DFT results

Mg4LaY in F-43m, In replacing Mg, site fraction 1/32 | LDA (remark: doubtful: it includes the strain energy of another functional's geometry) | substitution energy E_sub -0.90 eV